Calculated properties

At the HSE06 level, V_O–N complex near the a-Al2O3/a-InGaZnO4 interface (1.6 angstroms inside the InGaZnO4 (amorphous) from interface 2) (remark: one site in one model) shows a distance from the N atom to its nearest bonded neighbor, O, in the +4 charge state of 1.279 angstrom and an IAO charge of the N atom, charge state +4 of -0.07 e.